Within HSE06 on r2SCAN geometries, an O atom (neighbours Zn at 1.96 Å (which has 4 O), Zn at 1.97 Å (3 O), Ga at 2.11 Å (5 O), In at 2.19 Å (6 O); 3.38 Å from the defect) at an O vacancy holding one H (charge -1; as H on metal; the missing O was bonded to 1 In, 1 Ga and 2 Zn; nearest metals Ga at 1.9 Å, Zn at 2.1 Å, In at 2.3 Å, Ga at 2.4 Å and Zn at 2.5 Å) in a-InGaZnO₄ cooled at a rate of 270 × 10¹² K/s (remark: such values missed their lab check; a learned potential made the glass; metals trap two of the electrons, and in HSE06 such forms are almost never as stable as charge +1) is found to have a ¹⁷O quadrupolar coupling constant C_Q of 2.19 MHz and a quadrupole asymmetry parameter η of 0.58.